Simulation summary

With r²SCAN, we obtain for cubic Ho2O3 (at 600 K) a force from third-order IFCs as % of that from second-order IFCs at classical thermal displacements of 20, a percentage contribution of four-phonon processes to the scattering of heat-carrying phonons of 5 and a percentage contribution of tunneling to thermal conductivity of 14.
With r²SCAN, we obtain for Lu2Ba2O5 (Ima2) (at 600 K) a force from third-order IFCs as % of that from second-order IFCs at classical thermal displacements of 24, a percentage contribution of four-phonon processes to the scattering of heat-carrying phonons of 16 and a percentage contribution of tunneling to thermal conductivity of 32.
Calculations on MgTe (P63/m) (at 300 K) with r2SCAN+rVV10 yield a force from third-order IFCs as % of that from second-order IFCs at classical thermal displacements of 24, a percentage contribution of four-phonon processes to the scattering of heat-carrying phonons of 24 and a percentage contribution of tunneling to thermal conductivity of 4.
With r²SCAN, we obtain for ordered In0.5Al0.5N (Pna21) (at 300 K) a force from third-order IFCs as % of that from second-order IFCs at classical thermal displacements of 14, a percentage contribution of four-phonon processes to the scattering of heat-carrying phonons of 3 and a percentage contribution of tunneling to thermal conductivity of 0.00.
With r2SCAN+rVV10, we obtain for Al5Sb3Te3 (Pmm2) (at 300 K) a force from third-order IFCs as % of that from second-order IFCs at classical thermal displacements of 18, a percentage contribution of four-phonon processes to the scattering of heat-carrying phonons of 17 and a percentage contribution of tunneling to thermal conductivity of 1.
With r²SCAN, we obtain for SnZnP2 (P-4m2) (at 300 K) a force from third-order IFCs as % of that from second-order IFCs at classical thermal displacements of 16, a percentage contribution of four-phonon processes to the scattering of heat-carrying phonons of 16 and a percentage contribution of tunneling to thermal conductivity of 0.00.
With r²SCAN, we obtain for SnSr2S3F2 (Pnma) (at 600 K) a force from third-order IFCs as % of that from second-order IFCs at classical thermal displacements of 28, a percentage contribution of four-phonon processes to the scattering of heat-carrying phonons of 12 and a percentage contribution of tunneling to thermal conductivity of 24.
Calculations on Sr6CoRu2O12 (C2/m) (at 600 K) with r2SCAN+U yield a force from third-order IFCs as % of that from second-order IFCs at classical thermal displacements of 22 and a percentage contribution of four-phonon processes to the scattering of heat-carrying phonons of 23.
With r2SCAN+U, we obtain for W2VAlO8 (P2/c) (at 300 K) a force from third-order IFCs as % of that from second-order IFCs at classical thermal displacements of 14, a percentage contribution of four-phonon processes to the scattering of heat-carrying phonons of 3 and a percentage contribution of tunneling to thermal conductivity of 4.
Calculations on La2OSe2 (Pnma) (at 300 K) with r2SCAN+rVV10 yield a force from third-order IFCs as % of that from second-order IFCs at classical thermal displacements of 16, a percentage contribution of four-phonon processes to the scattering of heat-carrying phonons of 6 and a percentage contribution of tunneling to thermal conductivity of 7.
Calculations on kilchoanite (Ca3Si2O7) (at 600 K) with r²SCAN yield a force from third-order IFCs as % of that from second-order IFCs at classical thermal displacements of 20, a percentage contribution of four-phonon processes to the scattering of heat-carrying phonons of 13 and a percentage contribution of tunneling to thermal conductivity of 48.
Calculations on Fe2Ba3O5Te (P4/mmm) (at 300 K) with r²SCAN yield a force from third-order IFCs as % of that from second-order IFCs at classical thermal displacements of 16, a percentage contribution of four-phonon processes to the scattering of heat-carrying phonons of 7 and a percentage contribution of tunneling to thermal conductivity of 14.